DFT results

1. YLuTa2O8 in C2, neutral Lu-on-Ta antisite (site 1 of 2), 24-atom cell: DFT-PBE total spin magnetic moment of the cell 2.001 Bohr magnetons, largest atomic spin magnetic moment 0.410 Bohr magnetons
2. C14 Be2Mo in P63/mmc, neutral Mo-on-Be antisite (site 2 of 2), 36-atom cell, Be-rich: DFT-PBEsol formation energy E<sub>f</sub> 3.94 eV
3. CdSnAsP in I212121: DFT-r2SCAN average bond length from As to its 4 closest atoms 2.631 Å
4. barium strontium zirconium oxide (BaSrZr<sub>2</sub>O<sub>6</sub>) in #121: DFT-PBEsol effective mass of electrons 0.71 m_0